First-principles data

Crystal	Functional	Remark	ΔE_diss(0 K) [eV]
the gas-phase dissociation MgO → Mg + O	CCSD(T)//ωB97X-D3(BJ)	not checked against measurements	2.20